First-principles data

Q: What does GGA-PBEsol give for Cr2Pd5Pt (I4/mmm, #139) (remark: not the ground state)?
A: The bulk modulus is 207 GPa.

Task: estimate the GGA-PBEsol result for Hg substituting for Al in TiNb2Ru4Al (R-3m) (1 in 4).
Answer: substitution energy 2.27 eV

Task: estimate the r²SCAN result for an isolated sheet of Ti2Pt3S5Se5 (Cm, #8) (1 layer thick).
Answer: calculated smallest direct gap 0.856 eV

Q: What does HISS give for the (010) surface of ordered Mg0.2Hg0.8Te (R3m, #160) (slab thickness = 9.2 Å)?
A: The calculated band gap is 1.81 eV.

Q: What does GGA-PBEsol give for the (100) surface of Ag3AsSe4 (Pmn21, #31) (slab thickness = 8.0 Å)?
A: The calculated band gap is 0.99 eV.

Task: estimate the MACE-MPA-0 (machine-learned potential) result for Zn7S3Te2Se2 (Imm2).
Answer: transverse speed of sound in a polycrystal 2.254 km/s and elastic Debye temperature 260.7 K

Task: estimate the GGA-PBEsol result for YScPd (P31m, #157).
Answer: density of states within about 0.4 eV of the Fermi level 1.081 states/eV per atom

Task: estimate the r²SCAN result for the (110) surface of NaLiZnSe2 (C2/m, #12) (slab thickness = 15.2 Å).
Answer: surface energy 0.51 J/m²

Q: What does HSE give for the point defect Bi_{Sb} (site 4 of 4) in Ga5AlAs2Sb4 (Pmm2, #25) (1/8 substitution)?
A: The calculated widest gap near the Fermi level is 0.752 eV and the calculated gap between filled and empty levels is 0.752 eV.

Q: What does GGA-PBEsol give for the (101) surface of BaMgBiH (P4/nmm, #129) (slab thickness = 8.4 Å)?
A: The ionization potential is 4.35 eV.

Q: What does GGA-PBEsol give for HfZrCoSi2 (I-4m2) (remark: doubtful: it relaxed to a cell whose proportions differ from the given one's by over 8%)?
A: The net magnetic moment is 0.19 μB per atom.

Q: What does PBEsol+SOC give for the (110) surface of CoNi2Cu (P4/mmm, #123) (slab thickness = 3.5 Å)?
A: The surface energy is 2.47 J/m².